Simulation summary

a (001)-oriented Hf4NiP surface [No. 124] (terminated by 4 Hf over NiP) was studied in r2SCAN meta-GGA, where its work function equals 4.04 eV.